Crystal  Case  Theory  Remark  Result
excess sulfur atom in a-TaN  in one cell, at the most stable site, with nearby atoms Ta 2.49, Ta 2.56, Ta 2.56, Ta 2.57, Ta 2.58, N 2.84, N 2.86, Ta 3.13 Å away  r2SCAN  a most stable site has a host atom moved to another place, and a lower one may have been missed; a learned potential made the glass  AIM charge of S -1.14 e; approximate volume change per added S atom 10.7 Å3; maximum host-atom displacement (N atom) 2.81 angstrom
gaseous TeMe(NHtBu)  name: (tert-butylamido)(methyl)tellurium  G0W0@ωB97X-D3(BJ)//ωB97X-D3(BJ)  -  binding energy of occupied level 1 counted down from the HOMO, degenerate levels counted once 7.7 eV